{"formula": "a-InGaZnO₄ at a low density of 4.75 g/cm³", "case": "O atom (bonded to 1 In and 2 Zn; 3.30 Å from the defect) at interstitial H (charge -1; as H on metal; nearest metals In at 1.9 Å, Zn at 1.9 Å, In at 2.3 Å, Ga at 3.1 Å and In at 3.3 Å)", "xc": "LAK on r2SCAN geometries", "remark": "such values missed their lab check; a learned potential made the glass; usually not the lowest form at this charge; includes a lasting rearrangement of the glass", "C_Q(¹⁷O) [MHz]": 4.21}